{"formula": "rhombohedral LaFeAl4Ge2", "sg": "R-3m, rhombohedral", "xc": "optPBE-vdW", "formation enthalpy [eV per atom]": -0.39}
{"formula": "Cd2HgZnS4", "sg": "R3m", "case": "+3% uniaxial strain along [1-100], other dimensions held", "xc": "PET-OMat-S (machine-learned potential)", "remark": "without LO-TO splitting", "highest optical phonon frequency at Γ [cm-1]": 293}
{"formula": "ScSbO4", "sg": "Cmmm", "case": "-3% biaxial strain in the (010) plane, other dimensions held", "xc": "r2SCAN", "average nearest-neighbor distance ⟨dNN⟩ [Å]": 1.951, "d_min(O–first shell) [Å]": 1.898, "longest O–X distance (X = first-shell neighbor) [Å]": 2.144}
{"formula": "rhombohedral AlBN2", "sg": "R3m, rhombohedral", "case": "+3% biaxial strain in (0001), no Poisson relaxation", "xc": "PET-MAD-S 1.6 (machine-learned potential)", "strain energy per atom [meV atom⁻¹]": 26.36, "average in-plane stress (σxx + σyy)/2 (tensile > 0) [GPa]": 16.20}
{"formula": "trigonal Ga3Al3P2Sb4", "sg": "P3m1, trigonal", "case": "under uniaxial strain of -1.5% in the [11-20] direction", "xc": "r2SCAN", "lowest zone-centre optic mode frequency (negative when imaginary) [cm-1]": 32.64}
{"formula": "In2SnTe4S", "sg": "P1", "xc": "r2SCAN", "remark": "doubtful: it relaxed to a cell whose proportions differ from the given one's by over 8%", "polycrystalline longitudinal sound velocity [km s⁻¹]": 2.219, "isotropic aggregate VS [km s⁻¹]": 1.248, "Debye temperature from elastic constants [K]": 121.3}
{"formula": "Sc2TiRu3Si3", "sg": "Amm2", "xc": "PET-MAD-S 1.6 (machine-learned potential)", "volume per atom [Å^3/atom]": 14.9}
{"formula": "La4P3Sb", "sg": "Cmmm", "xc": "PET-OMat-S (machine-learned potential)", "formation enthalpy [eV per atom]": -1.47}
{"formula": "tetragonal Ni4PdPt3", "sg": "I4/mmm, tetragonal", "xc": "r2SCAN", "density of states within about 0.2 eV of the Fermi energy [states/eV per atom]": 0.976, "spin polarization near the Fermi level [%]": -62.98, "largest atomic spin magnetic moment [Bohr magnetons]": 0.955}
{"formula": "trigonal AlAsSiSe", "sg": "P3m1, trigonal", "xc": "SCAN+rVV10", "volume per atom [Å^3/atom]": 24.0}
{"formula": "orthorhombic ordered ScAgAl0.75In0.25", "sg": "Imm2, orthorhombic", "xc": "HSE06", "formation enthalpy [eV per atom]": -0.40}
{"formula": "monoclinic AuSbS2", "sg": "Pm, monoclinic", "xc": "r²SCAN+D3(BJ)", "formation enthalpy [eV per atom]": -0.08}
{"formula": "trigonal HfNbSe2Te2", "sg": "P-3m1, trigonal", "case": "using the HfTiSe2Te2 cell parameters", "xc": "rVV10", "lowest zone-centre optic mode frequency (negative when imaginary) [cm-1]": 28.39}
{"formula": "Fr2ZnF5", "sg": "P4/mmm", "case": "-2% uniaxial strain along [110]", "xc": "r2SCAN", "remark": "doubtful: the average over energy may be far from the value at the Fermi level itself, and can even change the other way", "density of states within about 0.2 eV of the Fermi energy [states/eV per atom]": 0.877}
{"formula": "pyrochlore La2Zr2O7", "xc": "r2SCAN", "computed Eg [eV]": 4.56}
{"formula": "orthorhombic ordered LaZn0.5Cd0.5", "sg": "Pmm2, orthorhombic", "xc": "PBEsol", "Hill-averaged Poisson ratio": 0.256, "polycrystalline longitudinal sound velocity [km s⁻¹]": 2.967, "isotropic aggregate VS [km s⁻¹]": 1.700, "Debye temperature from elastic constants [K]": 189.8}
{"formula": "cubic ScZrRuIr", "sg": "F-43m, cubic", "xc": "LDA", "bulk elastic modulus [GPa]": 203}
{"formula": "tetragonal ZnSnP2", "sg": "P-4m2, tetragonal", "case": "biaxial ε∥ = +2%, (001) plane", "xc": "r2SCAN", "(001) out-of-plane strain [%]": -2.015}
{"formula": "Al3PAs2", "sg": "I-4m2", "case": "+2% biaxial strain in the (001) plane", "xc": "LDA", "computed Eg^dir [eV]": 1.713}
{"formula": "Ga2AlBP4", "sg": "P-42m", "xc": "r2SCAN", "formation enthalpy [eV per atom]": -0.42}
{"formula": "Co3InN", "sg": "Pm-3m", "case": "on the lattice of Co3PdN", "xc": "M06-SX", "largest atomic spin magnetic moment [Bohr magnetons]": 1.088}
{"formula": "rhombohedral BaPtH2", "sg": "R-3m, rhombohedral", "xc": "PBEsol", "remark": "doubtful: it relaxed to a cell whose proportions differ from the given one's by over 8%", "lowest zone-centre optic mode frequency (negative when imaginary) [cm-1]": 60.59, "mean high-frequency relative permittivity": 7.255, "polarization-averaged long-wavelength refractive index": 2.693}
{"formula": "orthorhombic ordered Sc0.25Al0.75N", "sg": "Amm2, orthorhombic", "case": "20 GPa", "xc": "r2SCAN", "longest Al–X distance (X = first-shell neighbor) [Å]": 1.902, "ΔV/V [%]": -8.536}
{"formula": "trigonal ordered Sn0.25Ge0.625Si0.125", "sg": "P3m1, trigonal", "case": "under uniaxial strain of +1.5% in the [0001] direction", "xc": "r2SCAN", "strain energy per atom [meV atom⁻¹]": 2.416, "σ (uniaxial, tension positive) [GPa]": 2.012}
{"formula": "monoclinic ordered ZnSnSe1.5Te0.5", "sg": "Cm, monoclinic", "xc": "MACE-MPA-0 (machine-learned potential)", "Debye temperature from elastic constants [K]": 139.0}
{"formula": "tetragonal Zr4CuRh", "sg": "P4/mmm, tetragonal", "xc": "HSE06", "volume per atom [Å^3/atom]": 19.4}
{"formula": "monoclinic ordered In0.5Al0.5P0.5Sb0.5", "sg": "Cm, monoclinic", "xc": "PET-OMAD-S (machine-learned potential)", "bulk elastic modulus [GPa]": 57}
{"formula": "CdO", "sg": "Fm-3m", "case": "-0.75% biaxial strain in the (110) plane", "xc": "HSE06", "computed Eg^dir [eV]": 2.263, "strain energy per atom [meV atom⁻¹]": 1.007, "average in-plane stress (σxx + σyy)/2 (tensile > 0) [GPa]": -1.655, "experiment": "unstrained CdO (cubic, Fm-3m): smallest direct gap 2.27 eV"}
{"formula": "monoclinic ordered Sc0.5In0.5N", "sg": "C2/m, monoclinic", "xc": "r2SCAN", "remark": "without LO-TO splitting", "highest optical phonon frequency at Γ [cm-1]": 600}
{"formula": "monoclinic TiCr5", "sg": "C2/m, monoclinic", "case": "biaxial ε∥ = -0.8%, (010) plane", "xc": "HSE06", "lowest zone-centre optic mode frequency (negative when imaginary) [cm-1]": 201.0}
{"formula": "orthorhombic Pb3Ge5", "sg": "Amm2, orthorhombic", "case": "biaxial ε∥ = +1.5%, (010) plane", "xc": "PBEsol", "remark": "without LO-TO splitting", "highest optical phonon frequency at Γ [cm-1]": 236}
{"formula": "α-WO3", "sg": "P4/ncc, tetragonal", "case": "under uniaxial strain of +3% in the [110] direction, other dimensions fixed", "xc": "PET-OMAD-S (machine-learned potential)", "strain energy per atom [meV atom⁻¹]": 13.31, "σ (uniaxial, tension positive) [GPa]": 10.29}